According to SevenNet-l3i5 (machine-learned potential), Cs3RbSe2 in P-4m2 (remark: without LO-TO splitting) has a highest Γ-point phonon frequency of 98 1/cm.

At the HSEsol level, ScGe3O6H3 in R3m, #160 shows a computed band gap E_g of 2.95 eV.